Calculated properties

Compound; Symmetry; System; Theory; Remark; Highest zone-center phonon frequency [cm⁻¹]
UK2O4; I4/mmm; (100) biaxial strain, ε = +2%; DFT (PBEsol); without LO-TO splitting; 675
Fe4LaCaSi4; P4/mmm; -; SevenNet-0 (machine-learned potential); without LO-TO splitting; 427
NiLiBaF6; C2; -; MACE-MPA-0 (machine-learned potential); "doubtful; without LO-TO splitting"; 450
ZnAu4Hf; F-43m; -; DFT (PBEsol); without LO-TO splitting; 265
Cu2InSn; Pmc21; -; PET-OMat-S (machine-learned potential); without LO-TO splitting; 191
C4Te6; P21/c; at 2 GPa; PET-OMAD-S+D3(BJ) (machine-learned potential); without LO-TO splitting; 1477
In4HgSb4S; R3m; -; PET-OMat-S (machine-learned potential); without LO-TO splitting; 276
NbCoMnSi2; I-4m2; -; DFT (LDA); "not the ground state; doubtful; without LO-TO splitting"; 534
Sc2Ge2O7; P4_32_12; -; DFT (r2SCAN); without LO-TO splitting; 935
ScAg5As; P4/mmm; -; hybrid DFT (HSE06); without LO-TO splitting; 201
Zr4HfN4; I4/m; -; PET-OMat-S (machine-learned potential); without LO-TO splitting; 533
HgAuCsS2; Cmme; -; MACE-MPA-0 (machine-learned potential); without LO-TO splitting; 326
HfRu2Ge2; I4/mmm; -; SevenNet-l3i5 (machine-learned potential); without LO-TO splitting; 299
Ag2AuSb4; C2/m; -; PET-OMAD-S (machine-learned potential); without LO-TO splitting; 137
CdLaCa; I4mm; -; vdW-DF-cx; without LO-TO splitting; 154
Fe5Pd2Pt2; C2/m; -; MACE-MPA-0 (machine-learned potential); without LO-TO splitting; 211
Ga2Sr; P6/mmm; +4.5% strain applied along the [1-100] axis; DFT (r2SCAN); without LO-TO splitting; 212
Ga2Hf4S; C2/m; -; PET-OMat-S (machine-learned potential); without LO-TO splitting; 372
Y2Mn3CoSi4; P-4m2; -; PET-OMat-S (machine-learned potential); without LO-TO splitting; 402
C16H6Cl2N4; P2_1/c; at 1 gigapascals; PET-OMAD-S+D3(BJ) (machine-learned potential); without LO-TO splitting; 3109
AuAg2Pd4; Immm; -; SevenNet-0 (machine-learned potential); without LO-TO splitting; 168
CuKCs4O2Se; P4/mmm; -; DFT (PBEsol); without LO-TO splitting; 618
ordered HfTa0.5Nb0.5S4; P3m1; -; rVV10; without LO-TO splitting; 357
C23H11F5O2S2; P-1; at 1 gigapascals; r2SCAN+D3(BJ); "doubtful: the cell isn't fully relaxed; without LO-TO splitting"; 3280